DFT results

* ordered LiBa$_{0.5}$Sr$_{0.5}$Sb (11$\bar{2}$0) [P$\bar{3}$m1, no. 164], 12.1 Å thick film: HISS computed smallest direct gap 1.720 eV
* Mo$_{2}$RuTe$_{4}$ [P$\bar{1}$, no. 2]: HSE06 computed smallest direct gap 0.541 eV, hole mass (harmonic mean over directions) 0.346 m_e
* MgPbS2 [R-3m]: LDA computed smallest direct gap 1.177 eV
* CdHg4ZnS6 [Cm], (010) surface, 6.1 Å film: HSE06 computed smallest direct gap 2.109 eV
* Sc$_{2}$Zr$_{2}$O$_{7}$ (110) [C2/m, no. 12], 10.6 Å thick film: HSE06 (remark: doubtful: the cells may differ in a second way, such as a distortion that only some of them made, so their differences needn't come from the stated change) computed smallest direct gap 5.580 eV
* Rb$_{2}$TiBr$_{4}$I$_{2}$ (010) [C2/m, no. 12], 7.5 Å thick film: HSE06 computed smallest direct gap 2.505 eV
* ordered GaSe$_{0.5}$S$_{0.5}$ [P$\bar{3}$m1, no. 164], nanosheet, 2L: HSE06@PBE computed smallest direct gap 2.707 eV
* MgLaNO (100) [Pca2$_{1}$, no. 29], 8.5 Å thick film: HSE06 computed smallest direct gap 2.598 eV
* Cs2PbCl2At2 [I4/mmm]: HSE06 computed smallest direct gap 3.051 eV, hole mass (harmonic mean over directions) 0.793 m_e
* K5AuI4 [I4/mmm]: HSE06 computed smallest direct gap 3.616 eV, hole mass (harmonic mean over directions) 4.569 m_e
* TeSe2 [C2/m], sheet, 1 layer: evGW0@r²SCAN computed smallest direct gap 3.228 eV
* Mg3WN3 [Cmcm], (001) surface, 4.4 Å film: HSE06 computed smallest direct gap 0.774 eV
* Ba$_{2}$CN$_{2}$I$_{2}$ (010) [C2/m, no. 12], 4.7 Å thick film: HISS computed smallest direct gap 4.695 eV
* ordered In$_{0.8}$Ga$_{0.2}$P$_{0.8}$As$_{0.2}$ (100) [Imm2, no. 44], 4.1 Å thick film: r²SCAN+D3(BJ) computed smallest direct gap 1.508 eV
* ordered Mg$_{0.25}$Cd$_{0.75}$S$_{0.25}$Se$_{0.75}$ (010) [Cm, no. 8], 4.2 Å thick film: HSE06 computed smallest direct gap 3.323 eV
* BiTe2Br4 [P-1], sheet, 1 layer: rVV10 computed smallest direct gap 0.771 eV
* Li$_{2}$BaSiTe$_{4}$ (100) [I$\bar{4}$2m, no. 121], 15.0 Å thick film: LDA computed smallest direct gap 1.031 eV
* CaWO$_{4}$ [I4$_{1}$/amd, no. 141]: r²SCAN+rVV10 computed smallest direct gap 4.896 eV
* ordered CuIn$_{0.5}$Ga$_{0.5}$SeTe [C2, no. 5]: HSE06 computed smallest direct gap 1.010 eV
* Ca2WO5 [C2], (001) surface, 21.5 Å film: HSE06 computed smallest direct gap 5.204 eV
* Ba2Ta2O7 [C2/m]: HSE06 computed smallest direct gap 5.760 eV
* InAl3N4 [R3m], (11-20) surface, 6.4 Å film: HSE06 computed smallest direct gap 2.512 eV
* MoSeTe [Pnnm, no. 58], nanosheet, 1-layer: HSEsol computed smallest direct gap 1.827 eV
* ZrSnSe$_{4}$ [P2/c, no. 13], nanosheet, 1-layer: HSEsol computed smallest direct gap 1.337 eV